DFT results

With r²SCAN with HSE06 band edges, we obtain for an Al dopant on a Zn site (Al(Zn)) in monoclinic Cu₂S₂Se₂SiZn (C2, monoclinic) (remark: further charges may be stable) a charge-state transition level (+/-) referenced to the VBM of 1.97 eV and a charge-state transition level (+/-) under the CBM of 0.09 eV.
Calculations on Nb on Ti's site in CaTi2O5 (Pbam) (site 4h at 0.12 0.64 0.5) with DD-RSH-CAM yield a charge-state transition level (2+/+) referenced to the VBM of 0.62 eV and a charge-state transition level (2+/+) under the CBM of 4.90 eV.
With r²SCAN+rVV10 with HSE06 band edges, we obtain for an Al dopant on a Sn site (Al(Sn)) in chalcopyrite CdP₂Sn (I4̄2d, tetragonal) a charge-state transition level (0/-) referenced to the VBM of 0.03 eV and a charge-state transition level (0/-) under the CBM of 1.17 eV.
Calculations on the vacancy-Si pair (V(O)–Si(Hf)) in monoclinic HfO₂ (P2₁/c, monoclinic) with HSE yield a charge-state transition level (2+/0) referenced to the VBM of 4.01 eV, a charge-state transition level (2+/0) under the CBM of 1.68 eV, a charge-state transition level (0/-) referenced to the VBM of 4.55 eV, a charge-state transition level (0/-) under the CBM of 1.14 eV, a charge-state transition level (-/2-) referenced to the VBM of 5.20 eV and a charge-state transition level (-/2-) under the CBM of 0.49 eV.
Calculations on interstitial H next to interstitial H in cubic Y2O3 (Ia-3) with PBE0 yield a charge-state transition level (2+/0) referenced to the VBM of 3.54 eV and a charge-state transition level (0/2-) referenced to the VBM of 4.24 eV.
With HSE, we obtain for C on N's site next to a vacancy of Al in wurtzite AlN (P63mc) (remark: C_N–v_Al(+5) can rearrange into a lower defect; C_N–v_Al(+5) may not be converged; C_N–v_Al(+4) can rearrange into a lower defect; C_N–v_Al(+4) may not be converged; C_N–v_Al can rearrange into a lower defect) a charge-state transition level (5+/4+) referenced to the VBM of 0.08 eV and a charge-state transition level (5+/4+) under the CBM of 5.52 eV.
Calculations on a N dopant on an O site (N(O)) in monoclinic O₄SiSr₂ (reduced coordinates (0.29, 0.0, 0.57), position 4e) with HSE yield a charge-state transition level (3+/2+) referenced to the VBM of 0.47 eV, a charge-state transition level (3+/2+) under the CBM of 5.87 eV, a charge-state transition level (2+/+) referenced to the VBM of 1.10 eV, a charge-state transition level (2+/+) under the CBM of 5.24 eV, a charge-state transition level (+/0) referenced to the VBM of 2.17 eV and a charge-state transition level (+/0) under the CBM of 4.17 eV.
Calculations on the O vacancy (V(O)) in cubic O₈SiSn₆ (F4̄3m, cubic) (reduced coordinates (0.9, 0.9, 0.9), position 16e) with DD-RSH-CAM (remark: The perfect crystal gains by a distortion that a defect or a carrier set off in another calculation, so it is probably unstable at 0 K, and these numbers are for the undistorted form) yield a charge-state transition level (-/2-) referenced to the VBM of 2.30 eV and a charge-state transition level (-/2-) under the CBM of 0.40 eV.
Calculations on a Br dopant on a S site (Br(S)) in alpha-FSY with r²SCAN with HSE06 band edges yield a charge-state transition level (+/0) referenced to the VBM of 2.26 eV and a charge-state transition level (+/0) under the CBM of 0.02 eV.
Calculations on the vacancy-C pair (V(B)–C(As)) in c-AsB with HSE yield a charge-state transition level (0/-) referenced to the VBM of 0.59 eV, a charge-state transition level (0/-) under the CBM of 1.23 eV, a charge-state transition level (-/2-) referenced to the VBM of 1.11 eV, a charge-state transition level (-/2-) under the CBM of 0.71 eV, a charge-state transition level (2-/3-) referenced to the VBM of 1.55 eV and a charge-state transition level (2-/3-) under the CBM of 0.28 eV.
Calculations on the O vacancy (V(O)) in lithiowodginite (LiO₈Ta₃) (8f site at (0.15, 0.05, 0.06)) with DD-RSH-CAM (remark: further charges may be stable) yield a charge-state transition level (2+/+) referenced to the VBM of 4.72 eV, a charge-state transition level (2+/+) under the CBM of 1.36 eV, a charge-state transition level (+/0) referenced to the VBM of 4.78 eV and a charge-state transition level (+/0) under the CBM of 1.30 eV.
With r²SCAN with HSE06 band edges, we obtain for substitutional Au (Au(C)) in cubic C (Fd3̄m, cubic) a charge-state transition level (2+/+) referenced to the VBM of 0.80 eV, a charge-state transition level (2+/+) under the CBM of 4.50 eV, a charge-state transition level (+/0) referenced to the VBM of 2.19 eV, a charge-state transition level (+/0) under the CBM of 3.11 eV, a charge-state transition level (0/-) referenced to the VBM of 3.29 eV and a charge-state transition level (0/-) under the CBM of 2.02 eV.